Q: What does r²SCAN give for Ni3Au4 (space group I4/mmm)?
A: The d(log moment)/d(log volume) is 6.62 and the bulk modulus of elasticity is 163 GPa.

Q: What does r²SCAN give for MnPdAuIn (space group F-43m)?
A: The d(log moment)/d(log volume) is 0.26 and the bulk modulus of elasticity is 127 GPa.

Task: estimate the r²SCAN result for WMo14Cr (space group P4/mmm).
Answer: d(log moment)/d(log volume) 12.6 and bulk modulus of elasticity 260 GPa

Q: What does r²SCAN give for TlEuMo2O8 (space group P4/nnc)?
A: The d(log moment)/d(log volume) is 0.06 and the bulk modulus of elasticity is 50.7 GPa.

Q: What does r²SCAN give for Sc8MgIr2 (space group C2/m)?
A: The d(log moment)/d(log volume) is 1.51 and the bulk modulus of elasticity is 63.2 GPa.

Task: estimate the r²SCAN result for MnIn2Cr2S6 (space group C2/m).
Answer: d(log moment)/d(log volume) 0.21 and bulk modulus of elasticity 68.9 GPa

Q: What does r²SCAN give for Fe3Co5 (space group Im-3m)?
A: The d(log moment)/d(log volume) is 0.30 and the bulk modulus of elasticity is 210 GPa.

Q: What does r²SCAN give for TiMnPd6 (space group P4/mmm)?
A: The d(log moment)/d(log volume) is 0.20 and the bulk modulus of elasticity is 175 GPa.